DFT results

| formula | symmetry | functional | result |
|---|---|---|---|
| MnGaRuO6 | P42nm | r2SCAN+U | electrons per atom (filled shells, Ru 4d) 5.5; band centre from the Fermi level (filled shells, Ru 4d) -4.45 eV; electrons per atom (filled shells, O 2p) 4.9; band centre from the Fermi level (filled shells, O 2p) -3.61 eV |
| SrNiGa6 | P4/mmm | r2SCAN meta-GGA | resistivity times mean free path along worst axis 30.0 ×10⁻¹⁶ Ω m² |
| Rb2MgPu2S6 | C2/m | r2SCAN+rVV10 | magnetisation 0.30 T |
| C20H36Sn2 | P-1 | r2SCAN+rVV10 shifted to the HSE06 gap | refractive index at 589 nm (at 14° from b) 1.69; refractive index at 589 nm (at 49° from a) 1.81; refractive index at 589 nm (at 30° from c) 1.91 |
| SnBS3 | P21/c | r2SCAN+rVV10 shifted to the HSE06 gap | refractive index at 589 nm (along c) 2.78; refractive index at 589 nm (perpendicular to the bc plane) 3.00; refractive index at 589 nm (along b) 3.19 |
| NaCuC2 | P4/mmm | r2SCAN meta-GGA | gap slope with pressure -119 meV/GPa; calculated gap slope with log volume 3.44 eV; calculated least direct gap slope with log volume 2.17 eV; hydrostatic bulk modulus 28.8 GPa |
| Ba2ZnSb | Amm2 | r2SCAN+rVV10 | net spin moment (with spin-orbit coupling) 0.66 μB per formula unit |
| Hf3S | Cmcm | r2SCAN meta-GGA | mean Bader charge (Hf) 0.56 e; mean Bader charge (S) -1.68 e |